With r2SCAN meta-GGA, we obtain for InSc$_7$N$_8$ in C2/m, monoclinic (remark: doubtful: it includes the strain energy of another functional's geometry) a ΔE$_f$ of -1.9 eV per atom.
With WC, we obtain for PbMgS$_2$ in R3m, rhombohedral a calculated E$_{gap}$ of 1.2 eV.